Ni/Si-terminated NiSi(111) surface dosed with Ni(acac)2 and then SiH4 during thermal ALD of NiSi, doses: 10 Pa for 2 s then 100 Pa for 10 s, with 5 s purges, acac: acetylacetonate | a mean-field microkinetic model on RPBE//rev-vdW-DF2 (worse than guessing on published processes) (remark: this model missed its lab check; growth from the precursor alone may be false; the model has no sink for the precursor's carbon, so any that stays limits growth; saturation is unsure, as dense layers rebuild the surface; no growth of NiSi; that may be false, as this functional puts deposition too far uphill; not yet steady) | net GPC (Ni, 200 °C) 0.0089 atoms/nm² | net GPC (Si, 200 °C) 0.011 atoms/nm² | net GPC (Ni, 300 °C) 0.00 atoms/nm² | net GPC (Si, 300 °C) 0.044 atoms/nm²
thermal ALD of NiSi2 on Si-terminated NiSi2(111) using NiCl2 and then SiH2Cl2, doses: 10 Pa for 2 s then 100 Pa for 10 s, with 5 s purges | a mean-field microkinetic model on rev-vdW-DF2 (worse than guessing on published processes) (remark: this model missed its lab check; growth from the precursor alone may be false; some by-products' volatility is assumed; whether it grows is reversed if a metal atom can join or leave the film with one halogen; saturation is unsure, as dense layers rebuild the surface; self-limited growth, off the film's composition; the amount may depend on the film's assumed reach) | net GPC (Ni, 300 °C) 14 atoms/nm² | net GPC (Si, 300 °C) 14 atoms/nm²
Ni(CO)4/SiH4 thermal ALD process for Ni2Si on Ni-terminated δ-Ni2Si(100) (indexed with b < a < c), doses: 10 Pa for 2 s then 100 Pa for 10 s, with 5 s purges | a mean-field microkinetic model on RPBE//rev-vdW-DF2 (worse than guessing on published processes) (remark: this model missed its lab check; growth from the precursor alone may be false; the model has no sink for the precursor's carbon, so any that stays limits growth; saturation is unsure, as dense layers rebuild the surface; unlimited, CVD-like growth from an endless supply of gas, off the film's composition, with solid C favoured; the amount may depend on the film's assumed reach) | net GPC (Ni, 100 °C) 140 atoms/nm² | net GPC (Si, 100 °C) 280 atoms/nm²